Computed values

## RbMgZr$_2$F$_{11}$ (space group Cm)
DFT (r2SCAN) results
net magnetic moment μ: 0.00 μB per atom

## CoWO4·H2O (space group C2/c)
r²SCAN+U results
net magnetic moment μ: 0.00 μB per atom

## PbNiO3 (space group R3c)
DFT (PBE) results
net magnetic moment μ: 0.00 μB per atom

## Mg$_5$Be$_3$B$_{12}$ (space group R-3m)
DFT (PBE) results
net magnetic moment μ: 0.00 μB per atom

## Rb2CrI2Cl2 (space group Cmce)
r²SCAN+rVV10 results
remark: the magnetic order is undecided
net magnetic moment μ: 0.57 μB per atom

## LiSrCrN$_3$ (space group P2$_1$)
DFT (r2SCAN) results
net magnetic moment μ: 0.00 μB per atom

## NiCrF$_6$ (space group R-3)
DFT (PBE) results
net magnetic moment μ: 0.00 μB per atom

## La$_2$SnGe$_2$ (space group P4/mbm)
DFT (PBEsol) results
net magnetic moment μ: 0.00 μB per atom

## CsLi$_2$Mg$_2$Sn$_2$ (space group R-3m)
DFT (r2SCAN) results
net magnetic moment μ: 0.11 μB per atom

## Li$_2$BeSnSe$_4$ (space group Pc)
r²SCAN+rVV10 results
net magnetic moment μ: 0.00 μB per atom

## Ta$_4$NiP (space group P4/mcc)
r²SCAN+rVV10 results
net magnetic moment μ: 0.00 μB per atom

## KTlSe$_2$ (space group I-4m2)
r²SCAN+rVV10 results
net magnetic moment μ: 0.00 μB per atom

## Tl3Bi2O4I3 (space group P4/mmm)
r²SCAN+rVV10 results
net magnetic moment μ: 0.00 μB per atom

## PtF4 (space group Cmce)
r²SCAN+rVV10 results
net magnetic moment μ: 0.00 μB per atom

## NaVO$_2$ (space group Pnma)
r²SCAN+U results
net magnetic moment μ: 0.00 μB per atom

## CoMnF$_6$ (space group R-3)
hybrid DFT (HSE06) results
net magnetic moment μ: 0.75 μB per atom